Task: estimate the r²SCAN result for C at the Rh Σ3 (112)[1-10] symmetric tilt GB (fcc) (one solute atom per 0.71 nm²) (remark: not checked against measurements).
Answer: FS segregation energy with the solute in its most stable site on either fracture surface, interstitial site in bulk Rh as zero (negative = bound) -1.16 eV